[HSE06+BSE] Cs3KF4 in R3m: binding energy E_bind of the lowest momentum-direct exciton = 1.190 eV, lowest dipole-allowed exciton energy = 5.774 eV, real part of the complex refractive index at 589 nm with excitonic effects = 1.572
[r2SCAN] praseodymium oxysulfide (Pr2O2S) in P-3m1: D(E) averaged from about 0.2 eV below to about 0.2 eV above EF = 0.854 states/eV per atom, near-EF spin polarization = 100 %, highest spin magnetic moment among all atomic sites = 1.836 μ_B
[HSE06] Ag4Ge in P4/nbm: heat of formation = 0.2 eV/atom
[r2SCAN+rVV10] GaAl5P4As2 in Cm, -1% biaxial strain in the (001) plane: electron effective mass m* = 0.40 m0
[PBEsol] Nb5MnIr4 in P4/mmm: D(E) averaged from about 0.2 eV below to about 0.2 eV above EF = 0.789 states/eV per atom
[r2SCAN] MgV2ZrO6 in R3, ferromagnetic (10-10) planes stacked antiferromagnetically: volume per atom = 11 Å3/atom
[MN15-L] Nb3Se4 in P63/m: D(E) averaged from about 0.4 eV below to about 0.4 eV above EF = 0.434 states/eV per atom
[HISS+SOC] Zr2PtIr3Si4 in P-4m2, on the lattice of Zr2PtNi3Si4: D(E) averaged from about 0.2 eV below to about 0.2 eV above EF = 0.237 states/eV per atom
[HSE06+BSE] cesium monouranate (Cs2UO4) in I4/mmm (remark: doubtful): binding energy E_bind of the lowest momentum-direct exciton = 1.427 eV, lowest dipole-allowed exciton energy = 3.192 eV
[PBEsol] Mg4Pt2PdAg in R-3m: volume per atom = 16 Å3/atom
[SevenNet-l3i5 (machine-learned potential)] Au7Cu2 in P-31m (remark: without LO-TO splitting): ω_max(Γ) = 160 1/cm
[PBEsol] Sn6S2PoTe3 in C2/m: volume per atom = 29 Å3/atom